Simulation summary

Formula; Space group; Functional; Remark; Enthalpy of formation [eV per atom]
trigonal AlSiCN; P3m1, No. 156; HSE; -; -0.9
rhombohedral CdPb4STe4; R3m, No. 160; DFT-LDA; -; -0.4
trigonal Zr3S4Te2; P3m1, No. 156; r²SCAN; doubtful: it includes the strain energy of another functional's geometry; -1.6
ZnCd3Te4; P3m1; r2SCAN+D3(BJ)-ATM; -; -0.5
tetragonal Nb-Zn compound Nb3Zn2; I4/mmm, No. 139; r²SCAN; -; 0.0
tetragonal ordered NaIn0.5Al0.5Se2; I-4, No. 82; WC; doubtful: it relaxed to a cell whose proportions differ from the given one's by over 8%; -0.9
CsCl-type SrTe; Pm-3m, No. 221; PET-MAD-S 1.6 (machine-learned potential); -; -1.8
YLuCuO2; I4mm; r²SCAN; -; -2.5
rhombohedral CsNa2YCl6 (cesium sodium yttrium chloride); R3, No. 146; HSE; -; -2.2
cubic Ca-Mg-La compound CaMgLa2; Fm-3m, No. 225; HSE; -; 0.0
CoIn4; I4/mmm; TM; doubtful: it includes the strain energy of another functional's geometry; 0.1
trigonal Ca2MgTe3 (calcium magnesium telluride); P-3m1, No. 164; PET-OMAD-S (machine-learned potential); -; -1.4
tetragonal Ca-La-Ti-Ir compound CaLaTi4Ir6; I4/mmm, No. 139; LAK; doubtful: it includes the strain energy of another functional's geometry; -0.9
RbKBr2; Fm-3m; SOGGA; -; -1.8
La5LuIn2N2; I4/mmm; HSE; -; -1.0
Li2HgSiS3Te; Cm; GGA-PBEsol; -; -0.8